Simulation summary

Ga substituting for Hf near the a-HfO2/a-InGa3Zn2O8 interface, layer: amorphous HfO2, distance from interface 2: 5.8 Å, bonded atoms: 7 O by r2SCAN meta-GGA (remark: one site in one model; a metastable level in HSE06; the glass itself may hold the carrier; involves a charge at which the stack's own anions bond to each other; the same calculation in HSE06 missed its lab check) => (+1/0) charge transition level above the VBM of amorphous InGa3Zn2O8 0.74 eV
protonolysis reaction ZrCl4 + (CH3)2NNH2 → Zr(CH3N(CH3)NH)Cl3 + HCl in the gas phase by ωB97X-D3(BJ) => entropy change from separated reactants to the transition state on the singlet potential energy surface at 298 K and 1 bar -171.4 J/(mol K), ΔZPVE from the separated reactants to the singlet TS -8.0 kJ mol⁻¹
an O vacancy with 2 N in place of 2 O beside it near the interface of amorphous HfO2 on amorphous In2O3, 2.4 Å into the amorphous In2O3 from interface 1 by HISS (remark: one site in one model; the defect moves or rebonds away from this site; an unsure charge correction; the same calculation in HSE06 missed its lab check) => (+6/+5) charge transition level above the VBM of amorphous In2O3 1.91 eV
F_O-substituted α-Ga2O3 (R-3c) at an F fraction of 1.04% on the O site, 6.5×10²⁰ cm⁻³, neutral dopants in a periodic supercell, undoped r2SCAN lattice parameters, without SOC by LAK on r2SCAN geometries (remark: not checked against measurements) => Fermi level referenced to the CBM in the charged, jellium-compensated undoped cell with as many conduction electrons 0.865 eV
OH-terminated m-HfO2(001) (7.6 bridging OH nm⁻²), Ti atom (in C9H21O3Ti; bonded to 3 O, and to 3 O of the surface) of the adsorbed product of the step O-H* + Ti(OiPr)4 → O-Ti(OiPr)3* + iPrOH, surface coverage 0.95 nm⁻² by HSE06 ΔSCF on r2SCAN+rVV10 geometries (remark: not checked against measurements; the product may have lower forms; less sure for a transition metal in a compound) => core-level Ti 2p3/2 binding-energy shift (relative to Ti bonded to 4 O in gaseous Ti(OiPr)4) 0.36 eV
cubic rocksalt (B1) ZnS with 33.3% calcium substitution on the cation sublattice, zero external stress, random alloy modelled by one Zn32Ca16S48 SQS by r2SCAN+rVV10 => average QTAIM atomic charge of Zn 1.00 e, average QTAIM atomic charge of Ca 1.50 e, average QTAIM atomic charge of S -1.17 e
homolysis of the MoCl4(py)–Cl bond in gas-phase MoCl5(py), py: pyridine by ωB97M-V//ωB97X-D3(BJ) (remark: not checked against measurements) => 0 K bond dissociation energy 1.65 eV
cristobalite-like germanium diselenide (No. 122), substitutional C on the Se site (CSe) by r2SCAN+rVV10 => minimum C–Se interatomic distance in charge state +2 1.79 Å, C displacement from the ideal lattice site, charge state +2 1.16 Å, minimum C–Se interatomic distance in charge state +1 1.87 Å, C displacement from the ideal lattice site, charge state +1 1.08 Å
corundum (alumina), defect pair of substitutional Zr on the Al site and substitutional Ge on the Al site (ZrAl–GeAl), charge 0, atom: Zr with 6 O at 2.05 to 2.14 Å and 1 Ge at 2.55 Å, part of the defect by r2SCAN ΔSCF (remark: such values missed their lab check, which had only other elements) => Zr 3d core-level binding energy shift relative to substitutional Zr on the Al site in charge state +1 -1.98 eV, Zr 3d initial-state CLS vs. Zr_Al (q = +1) -1.55 eV, final-state screening term in ΔE_B(Zr 3d) relative to Zr_Al(q = +1) -0.43 eV
InP (F-43m), ordered alloy with As on 1 of 8 P sites, neutral In8P7As cell of symmetry F-43m, in shear on (111) along [11-2], other stresses relaxed by r2SCAN meta-GGA (remark: not checked against measurements; earlier instabilities weren't tested) => ideal shear strength τ_max (first peak of true stress vs. strain) 4.57 GPa, engineering shear strain at peak shear stress 38.5 %, change in ideal shear strength relative to the pure host -4.0 %
elementary step Co(CO)3(NO)* → Co(CO)3* + NO* on CoSi(100) (Co/Si termination) precovered with 12.8 H per nm², slab cell with a surface area of 1.17 nm² by optB88-vdW//rev-vdW-DF2 (remark: the same calculation in rev-vdW-DF2 missed its lab check on clean surfaces' barriers; the layer rearranges into a higher form than its reference, and a lower one may exist; only an estimate, as no saddle converged; further bonds break past the saddle) => apparent activation energy relative to the gas-phase reactant 0.09 eV
titanium nitride (No. 225), freestanding 5.08-nm-thick (100)-oriented thin film, 24 atomic layers thick, [011] transport direction, T = 300 K by PBEsol on rescaled r2SCAN geometries (remark: not checked against measurements) => ballistic-limit G/W (chemical potential shift Δμ = -0.2 eV) 74.1 G₀/nm, ballistic-limit G/W (chemical potential shift Δμ = -0.1 eV) 77.3 G₀/nm, ballistic-limit G/W (chemical potential shift Δμ = +0.1 eV) 82.4 G₀/nm, ballistic-limit G/W (chemical potential shift Δμ = +0.2 eV) 85.9 G₀/nm
amorphous In-Ga-Zn-O (In:Ga:Zn = 4:2:3), O atom (of those within 4 Å) whose 1s level changes most at an O vacancy (charge 0) by HSE06 ΔSCF on r2SCAN geometries (remark: not checked against measurements; a learned potential made the glass; some sites may ionize in a larger cell; some sites include a lasting rearrangement of the glass) => mean O 1s core-level binding-energy shift over 23 sites (relative to the O mean in the defect-free film) -0.23 eV, O 1s core-level binding energy shift relative to the O average in the defect-free film (minimum over 23 sites) -0.98 eV, O 1s core-level shift (CLS) from the mean O 1s BE of the defect-free film, maximum across 23 sites 0.36 eV, site-to-site variation (1σ) in the O 1s core-level shift across 23 sites 0.35 eV, O 1s XPS binding-energy shift from the element's average in the defect-free film (mean over the 3 sites with a bonding environment of 2 In, 1 Ga and 1 Zn) -0.22 eV, O 1s core-level binding energy shift relative to the O average in the defect-free film, averaged over the 4 sites bonded to 3 In and 1 Zn -0.14 eV
tetragonal (P42/nmc) HfO2 with La on 6.25% of the cation sites and compensating vacancies on 1.56% of the O sites, clamped to the polar phase's (111) plane at +3% biaxial strain, in its own lowest orientation, one quasi-random Hf30La2O63 cell by r2SCAN+rVV10 (remark: the tetragonal cell is distorted, and is tetragonal only on average) => average QTAIM atomic charge of La 2.16 e, average QTAIM atomic charge of Hf 2.73 e, average QTAIM atomic charge of O -1.37 e
titanium disilicide (No. 63), free-standing wire, 0.78 nm across and running along [100],, longitudinal transport at 300 K, one 12-atom Ti4Si8 unit per period by PBEsol on rescaled r2SCAN geometries (remark: not checked against measurements) => conductance in the ballistic limit 2.91 G₀, ballistic conductance normalised to cross-sectional area 0.473 ×10¹⁵ S/m², ballistic conductance per area normalized to the bulk value 1.25, CRTA conductivity divided by the bulk value at identical τ 0.721, majority-spin ballistic conductance fraction G_maj/(G_maj + G_min) 40 %
(110) surface of GaAs with one OH group bound to each outermost gallium atom and one hydrogen atom to each outermost arsenic atom, Si atom (in Cl5Si2; bonded to 2 Cl and Si, and to O of the surface) of the adsorbed product of the step O-H* + Si2Cl6 → O-Si(SiCl3)Cl2* + HCl (SiCl3 = trichlorosilyl), surface coverage 0.74 nm⁻² by r2SCAN+rVV10 (remark: the surface is metastable, as it has a lower form; the product may have lower forms) => length of the shortest silicon–chlorine bond 2.05 Å, largest bond length d(Si–Cl) 2.07 Å, interatomic distance between bonded Si atoms 2.34 Å, interatomic distance of the Si-O bond (adsorbate to substrate) 1.58 Å, height h above the top non-H atom of the adsorbate-free slab 1.5 Å
an extra Sn atom in amorphous SiO2 with one OH group to six Si, charge 0, mean over cells by DD-PBE0 on r2SCAN geometries (remark: not checked against measurements; the glass is a bond-switching model; a lower path may be missing) => barrier for 10 Å migration out of its deepest site 2.84 eV
aqueous conversion of [Bi(C6H4O7)(H2O)3]⁻ (distorted pentagonal pyramidal, singlet, ligand bound by 1 alcohol O and 2 carboxyl O) to [Bi(C6H4O7)(H2O)4]⁻ (pentagonal bipyramidal, singlet, ligand bound by 1 alcohol O and 2 carboxyl O), balanced by liquid water; ligand, in any protonation state: citrate by LC-ωPBE-D3(BJ)/SMD//B3LYP-D4 with no outer waters (remark: not checked against measurements) => standard Gibbs energy change (ΔG°, 25 °C) 13.4 kJ mol⁻¹
wurtzite gallium nitride (No. 186), defect pair of substitutional Mn on the Ga site and substitutional B on the Ga site (MnGa–BGa), charge +2, spin 1, about Cs symmetry, nucleus: Mn with 4 N at 1.69 to 1.85 Å, part of the defect and with the most spin by HSE06 hybrid DFT => atomic spin population (Voronoi partitioning) 2.167 electrons, s-orbital spin population in the atom's PAW sphere 0.015 electrons, l = 1 component of the spin population in the atom's PAW sphere -0.001 electrons, N_d↑ − N_d↓ in the atom's PAW sphere 2.123 electrons
the reaction RuCl2(CO)3* → RuCl2(CO)2* + CO* on Ru(0001) precovered with 3.9 CH3 per nm², 1.02 nm² cell by optB88-vdW//rev-vdW-DF2 (remark: the same calculation in rev-vdW-DF2 missed its lab check on clean surfaces' barriers) => apparent activation energy relative to the gas-phase reactant -4.18 eV, E_TS(covered) − E_TS(clean), both relative to the gas phase 0.36 eV
α-cristobalite SiO2(101) with a single-silanol density of 4.9 nm⁻², band of the Si-O stretch of O bonded to Hf and Si (mixed with the Hf-O stretch of O bonded to Hf and Si; one mode per cell) at the reacting site after the step O-Hf(OMe)3* + H2S → O-Hf(OMe)2(SH)* + MeOH (earlier: Hf(OMe)4 monomer binds at O-H and loses OMe as MeOH), 1.6 nm² per periodic cell by GGA-PBEsol (remark: not checked against measurements; the product may have lower forms) => infrared band strength per cell for out-of-plane polarisation 300 km/mol
gas-phase dissociation Al(CH2SiMe3)Cl2 → Al(CH2SiMe3)Cl + Cl by CCSD(T)//ωB97X-D3(BJ) (remark: not checked against measurements) => 0 K bond dissociation energy 5.10 eV
Hf–O bond cleavage of the Hf(OH)3–OAl(OH)2(H2O) cluster (a doped/mixed HfO2 model) by H2O2 in water, O–O bond retained, 3 additional explicit waters, etchant concentration 1 mol/L, via initial coordination of the entering group to the metal by r2SCAN-D4/SMD//B3LYP-D4 (remark: this method missed its lab check; includes the metal's uptake of water; the metal may hold too few waters; forms with a further bridge, which can be much lower, were left out) => activation free energy from the separated reactants to the first transition state (Hf–O bond formation) at 25 °C -55.0 kJ mol⁻¹, Gibbs free energy of TS3 (3 H transfers) relative to the separated reactants at 25 °C -79.9 kJ mol⁻¹
silicon vacancy near the interface of SiO2 with the (001) surface of relaxed Si0.25Ge0.75, d = 0.2 Å from interface 1 into a-SiO2, first shell 2 O / 2 Si by HSE06 hybrid DFT (remark: one site in one model; a metastable level; the defect moves or rebonds away from this site; includes a wider rearrangement of the stack; not converged with the cell's size; this method missed its lab check) => -1/-2 CTL relative to the Si0.25Ge0.75 VBM 0.56 eV, energy from the -1/-2 defect transition level up to the Si0.25Ge0.75 CBM 0.27 eV, (-1/-2) charge transition level above the VBM of amorphous SiO2 4.91 eV, CTL (-1/-2) depth below the a-SiO2 CBM 2.56 eV
SiHCl2* dissociation to SiCl2* and H* on Mo/Si-terminated t-MoSi2(110) by optB88-vdW//rev-vdW-DF2 (remark: not checked against measurements) => ΔE_rxn (species adsorbed separately) 0.12 eV
β-Ga2O3 (C2/m), Ca on Ga's site next to Zn on Ga's site, charge -1, spin 1/2, on the Ga site with 4 O at a mean 1.84 Å and the Ga site with 6 O at a mean 2.00 Å, about C1 symmetry, nucleus: Ga with 4 O at 1.83 to 1.87 Å, 3.43 Å from the atom with the most spin by DD-PBE0 on HSE06 geometries (remark: the isotropic part lacks core polarization) => ⁶⁹Ga isotropic hyperfine coupling -14.3 MHz, dipolar hyperfine coupling T(⁶⁹Ga) (A∥ = A_iso + 2T) 0.33 MHz
amorphous In-Ga-Zn-O (In:Ga:Zn = 1:1:4), O atom (neighbours Zn at 1.96 Å (which has 4 O), Zn at 2.00 Å (4 O), In at 2.13 Å (5 O), In at 2.19 Å (5 O)), pristine structure from quench run 5 by HSE06 ΔSCF on r2SCAN geometries (remark: not checked against measurements; a learned potential made the glass) => O 1s BE shift vs. mean O BE of the defect-free film -0.27 eV
a-Ga-Zn-O (cation ratio Ga:Zn = 5:1), Ga atom (bonded to 4 O; 3.04 Å from the defect) at an O vacancy (charge 0; the missing O was bonded to 3 Ga; nearest metals Ga at 1.6 Å, Ga at 1.7 Å, Ga at 2.1 Å, Zn at 2.8 Å and Ga at 3.0 Å) by r2SCAN meta-GGA (remark: not checked against measurements; a learned potential made the glass; with the core hole its sign may differ) => initial-state Ga 1s core-level shift (CLS) from the mean Ga binding energy in the defect-free film -0.05 eV, Ga 1s binding energy shift without final-state effects, relative to the same atom in the absence of the defect -0.21 eV
amorphous In-Ga oxide (In:Ga = 2:1), O atom (bonded to 1 In and 2 Ga; 2.50 Å from the defect) at interstitial H (charge -1; as H on metal; nearest metals Ga at 1.7 Å, In at 2.2 Å, In at 2.8 Å, Ga at 2.9 Å and Ga at 3.1 Å) by r2SCAN meta-GGA (remark: such values missed their lab check; a learned potential made the glass; the structure isn't a minimum in HSE06; usually not the lowest form at this charge) => ¹⁷O quadrupolar coupling constant C_Q 4.22 MHz, η (EFG) 0.41
a-Ga-Zn-O (cation ratio Ga:Zn = 1:1), Ga atom (bonded to 4 O; 2.74 Å from the defect) at interstitial H (charge +1; as a hydroxyl; nearest metals Ga at 2.4 Å, Zn at 2.6 Å, Ga at 2.7 Å, Zn at 2.9 Å and Ga at 3.1 Å) by r2SCAN meta-GGA (remark: not checked against measurements; a learned potential made the glass; without the cell's charged background, about 0.2 eV higher per unit of positive charge; with the core hole its sign may differ) => initial-state Ga 1s core-level shift (CLS) from the mean Ga binding energy in the defect-free film -0.10 eV, Ga 1s binding energy shift without final-state effects, relative to the same atom in the absence of the defect -0.10 eV
reaction Rh(cod)(Cp)* + H* → Rh(cod)* + CpH* on Rh(100), cod: 1,5-cyclooctadiene by harmonic transition-state theory on r2SCAN+rVV10//rev-vdW-DF2 (remark: the same calculation in rev-vdW-DF2 missed its lab check on barriers; the path may rise further; only an estimate, as no saddle converged) => log10 of the forward rate constant in s⁻¹ at 200 °C, per site at unit coverages 10.0, log10 of the forward rate constant in s⁻¹ at 300 °C, per site at unit coverages 10.4, log10 of the forward rate constant in s⁻¹ at 400 °C, per site at unit coverages 10.6, lg(k_rev/s⁻¹) at 300 °C, site-normalised, unit coverages -4.8
amorphous InGaZnO4 with a surface OH density of 6.9 nm⁻², reaction O-H* + InMe2(dmp) → O-InMe(dmp)* + CH4 (first ligand exchange; dmp = 3-dimethylaminopropyl), A_cell = 1.16 nm² by r2SCAN+rVV10 (remark: one patch of a glass that a learned potential made) => calculated energy gap of the unreacted thin slab including surface states 1.87 eV, calculated gap between the highest occupied and lowest unoccupied levels of the thin slab at the transition state (surface states included) 1.62 eV, calculated gap between the highest occupied and lowest unoccupied levels of the reacted thin slab (surface states included, any gaseous product removed) 1.83 eV